Calculated properties

* bare Ni(111), ordered monolayer of the thiol C11H24S (R-SH → RS* + ½ H2, R = undecyl), 5.5 molecules per nm², 2 per cell: rev-vdW-DF2 (remark: not checked against measurements; uncertain by about 0.2 μB) adsorption-induced change in the spin magnetic moment of the ferromagnetic slab -0.3 μB per molecule